Compound & Space group & System & Functional & Remark & Result \\
\hline
alpha-Al2O3 & R-3c, rhombohedral & carbon–nitrogen complex (C(O)–N(O)), charge 0, spin 1/2, about C1 symmetry, nucleus: Al with 5 O at 1.85 to 2.06 Å, 2.38 Å from the atom with the most spin & HSE & the isotropic part lacks core polarization & isotropic ²⁷Al hyperfine coupling a 38.0 MHz; axial ²⁷Al hyperfine coupling b (A∥ = a + 2b) 7.39 MHz \\
Si0.5Ge0.5(100)-(2×1), with one H on each dimer atom, after replacing 4.9 H per nm² by Br & - & removal of one surface atom as GeBr4(g), 1.23 nm² slab cell & rev-vdW-DF2//r2SCAN+rVV10 & not checked against measurements; an upper bound; one random arrangement of the alloy & removal energy (at the easiest site found, with any ligands taken from the surface) 6.25 eV \\
TaF4 adsorbed on the nitrogen-terminated (10-11) face of epsilon-phase TaN & - & - & rev-vdW-DF2 & this method missed its lab check & adsorption energy (negative if bound) -4.44 eV; formation energy (against Ta(s), HF(g) and H2(g)) -7.32 eV \\
gas-phase dissociative ionization e⁻ + SiMe3Cl → SiMe3⁺ + Cl + 2 e⁻ & - & - & CCSD(T)//ωB97X-D3(BJ) & not checked against measurements & thermochemical threshold energy at 0 K 11.29 eV \\
Ru(0001)-p(2×2)-O (θ = 1/4, hcp sites) & - & Ga atom (bonded to 3 C, and to O of the surface) of intact adsorbed GaEt3, coverage 0.99 × 10¹⁴ cm⁻² & RPBE ΔSCF on r2SCAN+rVV10 geometries & its lab check passed, but had no case like this; its calibration, in a metal, may not carry over; at best metastable, as a reacted form is lower & core-level Ga 2p3/2 binding energy (from the Fermi level, calibrated to one measured line) 1115.90 eV \\
thermal ALD of Ni2Si on Ni-terminated δ-Ni2Si(100) (axes b < a < c) from NiCp2, then SiHCl3, then H2 & - & doses: 10 Pa for 2 s then 100 Pa for 10 s then 100 Pa for 10 s, with 5 s purges & a mean-field microkinetic model on optB88-vdW//rev-vdW-DF2 (worse than guessing on published processes) & this model missed its lab check; the model has no sink for the precursor's carbon, so any that stays limits growth; some by-products' volatility is assumed; self-limited growth; the amount may depend on the film's assumed reach & net Ni growth per cycle (300 °C) 2.4 atoms/nm²; net Si growth per cycle (300 °C) 1.2 atoms/nm² \\
aqueous conversion of [Zn(C4H4O5)(H2O)5] (octahedral, singlet, ligand bound by 1 carboxyl O, protonated at alcohol O) to [Zn(C4H4O5)(H2O)3] (octahedral, singlet, ligand bound by 1 alcohol OH and 2 carboxyl O, protonated at coordinated alcohol O) & - & balanced by liquid water; ligand, in any protonation state: L-malate & ωB97M-V/SMD//B3LYP-D4 with no outer waters & not checked against measurements & standard Gibbs energy change at 25 °C -10.6 kJ/mol \\
interstitial H in amorphous InGaZnO4 & - & charge +1, as a hydroxyl whose O is bonded to Ga at 1.87 Å, In at 2.21 Å, with the next O 1.71 Å from H & r²SCAN & a learned potential made the glass; this method's wavenumbers just missed their lab check & harmonic O-H stretch wavenumber 3162 cm-1; O-H bond length 0.991 Å; Bader charge of H 0.60 e \\
5-layer stack of WS2 in AbA BcB CaC AbA BaB stacking & - & site letters run upward through the stack, cations lowercase and anions uppercase & optB86b-vdW & not checked against measurements & valence band maximum relative to the vacuum above -5.374 eV; conduction band minimum relative to the vacuum above -4.294 eV \\
TiN(100) (clean surface) & - & C atom (bonded to H, 2 C and Ru; one of 4 alike) of intact adsorbed tricarbonyl(1,3-cyclohexadiene)ruthenium, coverage 0.86 × 10¹⁴ cm⁻² & PBEsol ΔSCF on r2SCAN+rVV10 geometries & its lab check passed, but had no case like this; the hole is probably overscreened in this small cell; a charge-transfer final state, so the main line may lie higher & core-level C 1s binding energy (from the Fermi level, calibrated to one measured line) 284.78 eV \\
initially adsorbate-free monoclinic HfO2(001) (restructured, HF uptake of 2.8 molecules nm⁻²) & - & 1.05 nm² slab cell & r2SCAN+rVV10 & a rebuilt layer, which a real surface needn't reach; from a provisional projection & mean F-Hf ICOHP (added F bonded to 2 Hf) -3.75 eV; mean F-Hf bond order ICOBI (added F bonded to 2 Hf) 0.38 \\
Si3N4 (amorphous, 4.3 NH2 + 4.3 NH per nm²) & - & surface Si atom (bonded to 4 N; 3.6 Å below the adsorbate-free surface's top heavy atom) beside intact adsorbed RuO4, coverage 0.86 × 10¹⁴ cm⁻² & PBEsol ΔSCF on r2SCAN+rVV10 geometries & its lab check passed, but had no case like this; one small patch, and a learned potential made the glass; the surface is metastable, as it has a lower form; a bond of the surface opens & core-level Si 2p3/2 binding energy (from the vacuum level of the adsorbate-free surface, calibrated to one measured line) 105.24 eV; core-level Si 2p3/2 binding-energy shift (relative to the substrate's own line) 0.13 eV \\
Ce-doped tetragonal ZrO2 (P42/nmc) with 12.5% of the cation sites substituted & - & -2% biaxial strain relative to the polar phase's (001) plane, lowest-energy orientation for this phase, one Zr28Ce4O64 SQS cell & LDA & not checked against measurements & shortest edge of the pseudocubic cell 4.967 Å; middle edge of the pseudocubic cell 5.138 Å; longest edge of the pseudocubic cell 5.151 Å \\
amorphous HfO2 on amorphous InGaZnO4 & - & Ga atom (bonded to 5 O at 1.83 to 2.04 Å; 2.6 Å from the defect's centre; 1.0 Å into the amorphous InGaZnO4 from the interface) at interstitial H (charge +1; 0.5 Å into the amorphous HfO2 from the interface) in a stack & PBEsol ΔSCF on HSE06 geometries & atoms' shifts narrowly missed their lab check; one small model of the interface & core-level Ga 2p binding-energy shift (relative to the same atom without the defect) 0.58 eV; initial-state part of the Ga 2p shift (relative to the same atom without the defect) 0.55 eV; final-state (screening) part of the Ga 2p shift (relative to the same atom without the defect) 0.03 eV \\
GaN & - & magnesium incorporated on the gallium sublattice, defect charge -1, conc. 1E20 cm-3, w/o free-carrier scattering, directional avg. & PBEsol (partly with r2SCAN force constants) + T-matrix and Boltzmann transport & the same calculation in r2SCAN missed its lab check on dopants that give free carriers; the defect's scattering is probably a little low & reduction of the lattice thermal conductivity at 300 K 30 %; added thermal resistivity at 300 K 1.9 m K/kW \\
RhSi & Pnma, orthorhombic & phosphorus incorporated on the rhodium sublattice & r²SCAN & - & relaxation volume (192-site supercell) 5.6 Å³; distance from the defect atom to the nearest Si atom 2.27 Å; displacement of the P defect atom from the center of its site 0.48 Å; Bader charge of the P defect atom -1.19 e \\